DFT results

Crystal	Space group	System	Functional	Remark	Result	measured
Ta4W3	I4/mmm	(105) surface	DFT (r2SCAN)	-	surface energy 3.17 J/m2	-
K2Ba(UO2)2(As2O7)(SeO4)2	C2/c	non-spin-polarized	r2SCAN+rVV10	-	density 4.91 g/cm³; cohesive energy 4.95 eV/atom	-
Ba2AgO2Br2	I4/mmm	-	r2SCAN+rVV10	-	formation energy -2.11 eV/atom	-
Hf2TcIn	Fm-3m	-	r2SCAN+rVV10	-	magnetic moment 0.00 μB/atom	-
roquesite (CuInS2)	-	-	the study of doping limits (r2SCAN, against HSE06's band edges)	-	p-type doping limit above the valence-band top -0.15 eV; n-type doping limit below the conduction-band bottom -0.26 eV; lower doping limit -0.26 eV	-
NiZn15Sn16Sb16As16	P1	-	r2SCAN+rVV10	-	shear modulus 30 GPa; Young's modulus 76 GPa	-
low-temperature monoclinic BaBiO3	P2_1/c	-	hybrid DFT (HSE06)	-	calculated least direct gap 2.06 eV; calculated band gap with spin-orbit coupling 0.81 eV; density 7.97 g/cm³; energy above competing phases -15 meV/atom	BaBiO3 (orthorhombic): density = 7.88 g/cm³
Er2(SeO3)3	P-1	-	hybrid DFT (HSE06)	4f levels left out	calculated band gap 5.48 eV	-